Simulation summary

MnTiW₂, (110)-oriented film, about 9 Å thick, with Zr for the outermost Ti by GGA-PBEsol (remark: doubtful) → density of states within about 0.2 eV of the Fermi energy 0.968 states/eV per atom, maximum site-projected spin moment 1.482 μB
Mg2Sc2Pt3 (space group R-3m), (10-11) surface, 11.6 Å film by HISS → density of states within about 0.2 eV of the Fermi energy 0.403 states/eV per atom